| compound | symmetry | case | theory | remark | ΔE_sub [eV] |
|---|---|---|---|---|---|
| Mg₃HfTi₂N₆ | C2/m | S_N (site 2 of 2), sublattice concentration 1/18 | HSE06 | doubtful: it includes the strain energy of another functional's geometry | 1.77 |
| SrPt₂CuSi₂ | P3̄m1 | As_Si, sublattice concentration 1/8 | r²SCAN | - | 0.41 |
| Ti3Pt4Si4 | C2/m | Sn substituting for Si (next to 6 Pt and 3 Ti), 1 in 12 | r2SCAN+SOC | - | 1.77 |
| AuI (gold monoiodide) | Cmme | Cl_I, sublattice concentration 1/16 | rVV10 | - | 0.00 |
| Zn₂HfO₄ | Pbam | Ta_Hf, sublattice concentration 1/4 | PBEsol | doubtful: two programs disagree under PBEsol | 3.12 |
| Ba3In2P4 | C2/c | Si substituting for In, 1 in 8 | SevenNet-0+D3(BJ) (machine-learned potential) | - | -0.18 |
| 1T-hafnium ditelluride | - | Ni_Hf, sublattice concentration 1/9 | r2SCAN+rVV10 | - | 3.44 |
| TiAl3-type Pd₃In | I4/mmm | Cd_In, sublattice concentration 1/8 | r²SCAN | - | 0.76 |